Computed values

[PET-OMAD-S (machine-learned potential)] Pb₆S₃SeTe₂ (C2/m, monoclinic), ε_biax = -1% in the (100) plane: elastic strain energy = 1.576 meV/atom, ⟨σ_∥⟩ (tension positive) = -0.898 GPa
[PBE] ordered Ge₀.₆₂₅Si₀.₃₇₅ (P3m1, trigonal), ε_biax = +1.5% in the (0001) plane: elastic strain energy = 5.448 meV/atom, ⟨σ_∥⟩ (tension positive) = 2.526 GPa
[PBE] MgGeO3 (C2/m), +1.5% uniaxial strain along [100], other dimensions held: elastic strain energy = 1.127 meV/atom, uniaxial stress σ (positive in tension) = 2.060 GPa
[PBEsol] ordered Mg₀.₄Zn₀.₆O (Imm2, orthorhombic), uniaxial [100] strain of -4.5%: elastic strain energy = 9.754 meV/atom, uniaxial stress σ (positive in tension) = -5.867 GPa
[rigid-ion Morse (force field)] TiSi₂O₆ (C222, orthorhombic), +1.5% (001) biaxial strain, out-of-plane dimension fixed: elastic strain energy = 5.251 meV/atom, ⟨σ_∥⟩ (tension positive) = 3.526 GPa
[RPBE] InAlAsBi (Pmm2, orthorhombic), applied [010]–[001] shear of +1.2%: elastic strain energy = 0.408 meV/atom, shear stress σ_s = 0.334 GPa
[SevenNet-0 (machine-learned potential)] alpha-germanium telluride (R3m, rhombohedral), ε_biax = -1.5% in the (112̄0) plane: elastic strain energy = 2.312 meV/atom, ⟨σ_∥⟩ (tension positive) = -0.909 GPa
[MACE-MPA-0 (machine-learned potential)] Fe₃CoNi₈ (Pmmm, orthorhombic), ε_biax = -1.5% in the (100) plane: elastic strain energy = 4.712 meV/atom, ⟨σ_∥⟩ (tension positive) = -4.687 GPa
[MACE-MPA-0 (machine-learned potential)] Zn3S2Se (Imm2), -1% biaxial strain in the (010) plane: elastic strain energy = 1.683 meV/atom, ⟨σ_∥⟩ (tension positive) = -1.272 GPa
[CHGNet 0.3.0+D3(BJ) (machine-learned potential)] ordered In₀.₅Al₀.₅P (P4̄m2, tetragonal), ε_biax = +1% in the (001) plane: elastic strain energy = 0.657 meV/atom, ⟨σ_∥⟩ (tension positive) = 0.396 GPa
[PBEsol] ScInN2 (P4/mmm), +3.6% uniaxial strain along [110], other dimensions held: elastic strain energy = 14.17 meV/atom, uniaxial stress σ (positive in tension) = 9.833 GPa
[PET-OMat-S (machine-learned potential)] MgCdZnO₃ (P3m1, trigonal), ε_biax = -1% in the (0001) plane: elastic strain energy = 1.896 meV/atom, ⟨σ_∥⟩ (tension positive) = -2.814 GPa
[PBE] Ni₂Cu₃ (C2/m, monoclinic), ε_biax = +0.75% in the (100) plane: elastic strain energy = 1.062 meV/atom, ⟨σ_∥⟩ (tension positive) = 1.928 GPa
[PET-OMat-S (machine-learned potential)] TiGeSi (Fdd2, orthorhombic), ε_biax = -0.8% in the (001) plane: elastic strain energy = 2.159 meV/atom, ⟨σ_∥⟩ (tension positive) = -2.908 GPa
[r2SCAN] Sn₂Ge₅Si₅ (P1, triclinic), applied [010]–[001] shear of +1.5%: elastic strain energy = 0.708 meV/atom, shear stress σ_s = 0.617 GPa
[PET-OMat-S (machine-learned potential)] Hf₂CN (C2/m, monoclinic), uniaxial [100] strain of -1%: elastic strain energy = 1.433 meV/atom, uniaxial stress σ (positive in tension) = -3.799 GPa
[MACE-MPA-0 (machine-learned potential)] Ti₂V₂Si₃Pd (Pm, monoclinic), +2% strain along [001], no Poisson relaxation: elastic strain energy = 2.941 meV/atom, uniaxial stress σ (positive in tension) = 3.158 GPa
[rigid-ion Morse (force field)] Sr₂ZrTiO₆ (I4/m, tetragonal), ε_biax = +1.5% in the (110) plane: elastic strain energy = 5.461 meV/atom, ⟨σ_∥⟩ (tension positive) = 4.314 GPa
[Tersoff (force field)] ordered Ge₀.₂₅Si₀.₇₅ (P3m1, trigonal), +2.4% (0001) biaxial strain, out-of-plane dimension fixed: elastic strain energy = 16.21 meV/atom, ⟨σ_∥⟩ (tension positive) = 4.982 GPa
[PBEsol] corundum-type gallium oxide, ε_biax = -1% in the (0001) plane: elastic strain energy = 3.039 meV/atom, ⟨σ_∥⟩ (tension positive) = -4.717 GPa
[MACE-MPA-0+D3(BJ) (machine-learned potential)] manganese selenide (Cmc2₁, orthorhombic), uniaxial [010] strain of -1% (remark: doubtful): elastic strain energy = 0.239 meV/atom, uniaxial stress σ (positive in tension) = -0.298 GPa
[PBEsol] bismuth phosphate (Cmcm, orthorhombic), ε_biax = +0.75% in the (010) plane: elastic strain energy = 0.826 meV/atom, ⟨σ_∥⟩ (tension positive) = 1.492 GPa
[r2SCAN] SnGeSi₄ (P3m1, trigonal), uniaxial [11̄00] strain of +1.5%: elastic strain energy = 2.204 meV/atom, uniaxial stress σ (positive in tension) = 2.060 GPa
[LDA] In2Ga2P3Sb (Amm2), -2.4% uniaxial strain along [100], other dimensions held: elastic strain energy = 5.574 meV/atom, uniaxial stress σ (positive in tension) = -3.114 GPa
[PBE] In4Al2P3As3 (Pmm2), -2% biaxial strain in the (001) plane: elastic strain energy = 5.894 meV/atom, ⟨σ_∥⟩ (tension positive) = -1.879 GPa
[PET-OMAD-S (machine-learned potential)] MoPt₂ (Immm, orthorhombic), ε_biax = +2.4% in the (001) plane: elastic strain energy = 27.67 meV/atom, ⟨σ_∥⟩ (tension positive) = 12.10 GPa
[PET-MAD-S 1.6 (machine-learned potential)] Pb2ZrNbO6 (Fm-3m), +2.4% biaxial strain in the (001) plane, other dimensions held: elastic strain energy = 19.68 meV/atom, ⟨σ_∥⟩ (tension positive) = 8.945 GPa
[r2SCAN] YSc₂In₂N₅ (Immm, orthorhombic), ε_biax = +1.6% in the (001) plane: elastic strain energy = 8.028 meV/atom, ⟨σ_∥⟩ (tension positive) = 6.251 GPa
[PET-OMat-S (machine-learned potential)] Mn₂NiZn (P4/mmm, tetragonal), uniaxial [100] strain of -1%: elastic strain energy = 0.177 meV/atom, uniaxial stress σ (positive in tension) = -0.459 GPa
[PBE] ZnCdSn4O6 (Cm), +1.5% biaxial strain in the (010) plane, other dimensions held: elastic strain energy = 2.240 meV/atom, ⟨σ_∥⟩ (tension positive) = 1.410 GPa
[vdW-DF-cx] trigonal selenium (P3₂21, trigonal), ε_biax = +0.8% in the (101̄0) plane: elastic strain energy = 0.620 meV/atom, ⟨σ_∥⟩ (tension positive) = 0.547 GPa
[rigid-ion Morse (force field)] tetragonal calcium titanate, ε_biax = +1% in the (001) plane: elastic strain energy = 1.884 meV/atom, ⟨σ_∥⟩ (tension positive) = 2.649 GPa